| formula | symmetry | case | method | volume [A^3/atom] |
|---|---|---|---|---|
| orthorhombic N2 V1 W1 | Pmm2, #25 | under 10 GPa | PET-MAD-S 1.6 (machine-learned potential) | 9.1 |
| hexagonal Mo1 N2 Ti1 | P6$_{3}$/mmc, #194 | under 16 GPa | DFT-LDA | 9.1 |
| monoclinic S8 Sn3 V1 | P2/m, #10 | -2.4% [010] uniaxial strain | PBE+D3(BJ) | 20.9 |
| tetragonal Co1 Fe2 Pd5 | P4/mmm, #123 | (100) biaxial strain, ε = +0.75% | DFT (PBEsol) | 13.6 |